Crystal; Symmetry; Case; Method; Remark; Result
Pt3SiGe4; R3m, no. 160; -; PET-OMAD-S (machine-learned potential); -; "elastic tensor component C11 110.3 GPa; elastic tensor component C12 133.5 GPa; elastic tensor component C13 78.73 GPa; elastic tensor component C33 92.97 GPa; elastic tensor component C44 11.74 GPa"
intermetallic BaPt2Sn2; I4/mmm, no. 139; -; HSE; -; atomic volume 25.4 A^3/atom
intermetallic Ta4Nb4NiPd3; I4mm, no. 107; at p = 6 GPa; HSE; -; atomic volume 16.0 A^3/atom
ordered NiGa0.5Al0.5; P4/mmm, no. 123; -; r²SCAN; -; "elastic tensor component C13 159.8 GPa; elastic tensor component C33 210.4 GPa; elastic tensor component C44 118.6 GPa; polycrystalline Poisson's ratio ν (Hill average) 0.333; polycrystalline longitudinal sound velocity 5.955 km/s; aggregate shear-wave velocity V_S 2.982 km/s"
HfNb3P4; Pm-3m; -; HSE; doubtful; electronic DOS in a window of about ±0.2 eV centered on the Fermi energy 0.519 states/eV per atom
magnesium bismuth hafnium oxide MgBi2HfO6; R3, no. 146; -; TPSSh; -; calculated lowest direct bandgap 4.011 eV
ZrWSe3Te; P3m1, no. 156; -; r²SCAN+rVV10; -; "density 7.359 g cm⁻³; mean nearest-neighbor separation 2.647 Å; unit-cell edge length a 3.627 Å; unit cell dimension c 12.67 Å; W-site bond length averaged over the 6 nearest neighbours 2.663 Å"
BaCaIr2Ge6; Amm2; -; HSEsol+SOC; -; calculated band gap 0.00 eV
NaGaGeSe3S; P1, no. 1; -; GGA-PBEsol; -; heat of formation -0.60 eV/atom
titanium indium phosphide Ti6In2P; P-62m, no. 189; -; r²SCAN; -; room-temperature resistivity 41.1 μΩ·cm
NiCoO2; R-3m; +3.6% biaxial strain in the (0001) plane; MACE-MPA-0 (machine-learned potential); -; lowest Γ-point phonon frequency excluding acoustic modes (imaginary reported as negative) 129.3 cm⁻¹
intermetallic VMo; P4/nmm, no. 129; (2+2) SL; HISS; -; atomic volume 14.0 A^3/atom